Formula  Symmetry  System  Theory  Result
Pb₃InZr₅  P6₃/mcm  point defect Hg_In, 1-in-4 replacement  DFT (PBEsol)  density of states within about 0.4 eV of the Fermi level 0.697 states/eV per atom
Al₁₆Ru₇Ti₆  Fm3̄m  point defect V_Ru× (site 1 of 2), calculated in a cell of 29 atoms  HSE06 hybrid DFT  density of states within about 0.4 eV of the Fermi level 0.597 states/eV per atom
ordered W₀.₈₇₅Mo₀.₁₂₅  R3̄m  -  DFT (PBEsol)  density of states within about 0.4 eV of the Fermi level 0.558 states/eV per atom
In3S4  I41/amd  Na substituting for In (6-fold site), 1 in 12  N12  density of states within about 0.4 eV of the Fermi level 0.208 states/eV per atom
Cu10Sn3  P63/m  Pb substituting for Sn, 1 in 6  r2SCAN meta-GGA  density of states within about 0.4 eV of the Fermi level 0.221 states/eV per atom
Pt₃Sc₂Ca  P4/mmm  point defect Ni_Pt (14-fold site), 1-in-12 replacement  HSE06 hybrid DFT  density of states within about 0.4 eV of the Fermi level 0.437 states/eV per atom
Y₃O  R3̄c  point defect F_O, 1-in-8 replacement  DFT-LDA  density of states within about 0.4 eV of the Fermi level 1.107 states/eV per atom
Hf₅Si₃  P3̄1m  point defect Mo_Hf (8-fold site), 1-in-30 replacement  rMS-RPBEl  density of states within about 0.4 eV of the Fermi level 0.469 states/eV per atom
TiZrSe₂Te₂  Pm  -  HISS  density of states within about 0.4 eV of the Fermi level 0.159 states/eV per atom
Zn₅Cu₆Ge  P2/m  point defect V_Cu× (next to 4 Cu, 1 Ge and 7 Zn), calculated in a cell of 24 atoms  r2SCAN+SOC  density of states within about 0.4 eV of the Fermi level 0.249 states/eV per atom
RuMnCaSi₂  I4̄m2  point defect Al_Si, 1-in-10 replacement  HSE06 hybrid DFT  density of states within about 0.4 eV of the Fermi level 0.356 states/eV per atom; spin polarisation near the Fermi level -16.55 %; net spin moment of the cell 15.4 μB; largest spin moment on one atom 3.766 μB
ZnNb₃  Pm3̄n  point defect Cᵢ×, calculated in a cell of 32 atoms  DFT (PBEsol)  density of states within about 0.4 eV of the Fermi level 1.039 states/eV per atom
In₄SbTe₃  I4/mmm  -  r2SCAN meta-GGA  density of states within about 0.4 eV of the Fermi level 0.337 states/eV per atom
NiAs-type SnIr  P6₃/mmc  point defect Zr_Sn, Zr doping level: 4.17%  r2SCAN meta-GGA  density of states within about 0.4 eV of the Fermi level 0.400 states/eV per atom
MoCo3Si4  R3  -  r2SCAN meta-GGA  density of states within about 0.4 eV of the Fermi level 0.692 states/eV per atom
Ga₆Ti₁₀C  P3̄1m  point defect Ge_Ga, 1-in-18 replacement  HISS  density of states within about 0.4 eV of the Fermi level 0.555 states/eV per atom